Calculated properties

transition-state theory on rev-vdW-DF2//r2SCAN+rVV10 run on α-cristobalite SiO2(101) with a single-silanol density of 4.9 nm⁻², reaction O-AlMe2* + iPrOH → O-AlMe(OiPr)* + CH4 (co-reactant's ligand exchange; following O-H* + AlMe3 → O-AlMe2* + CH4; the grafted Al is bonded to one O and one OH of the surface), 1.63 nm² supercell (remark: r2SCAN+rVV10 missed its lab check on barriers) finished: log10 of the rate constant (s⁻¹) for reaction from the adsorbed state at 100 °C = 3.3, log10 of the rate constant (s⁻¹) for reaction from the adsorbed state at 200 °C = 5.3, log10 of the rate constant (s⁻¹) for reaction from the adsorbed state at 300 °C = 6.6, log10 of the rate constant (s⁻¹) for reaction from the adsorbed state at 400 °C = 7.6